## clean TiN(100), surface Ti atom (bonded to 5 N, and to Cl of the adsorbate; 0.1 Å above the adsorbate-free surface's top heavy atom) beside the adsorbed product of the step HfCl4 → HfCl3* + Cl*, at a coverage of 0.86/nm²
r2SCAN ΔSCF on r2SCAN+rVV10 geometries results
remark: its lab check passed, but had no case like this; the program warned about the relaxation's electronic state; the product may have lower forms
Ti 2p3/2 binding energy shift relative to the substrate peak: 0.53 eV
initial-state Ti 2p3/2 chemical shift referenced to the substrate signal: 0.58 eV
Ti 2p3/2 core-level shift from the substrate line (final-state part only): -0.05 eV

## clean (001) face of TiSi₂ in the C54 structure, surface Ti atom (bonded to 8 Si, and to Cl and Zr of the adsorbate; level with the adsorbate-free surface's top heavy atom; one of 2 alike) beside intact adsorbed ZrCl4, at a coverage of 0.64/nm²
r2SCAN ΔSCF on r2SCAN+rVV10 geometries results
remark: its lab check passed, but had no case like this; the thin slab distorts; the surface is metastable, as it has a lower form; partly dissociated, with a bond stretched by over 18%
Ti 2p3/2 binding energy shift relative to the substrate peak: 0.61 eV
initial-state Ti 2p3/2 chemical shift referenced to the substrate signal: 0.91 eV
Ti 2p3/2 core-level shift from the substrate line (final-state part only): -0.30 eV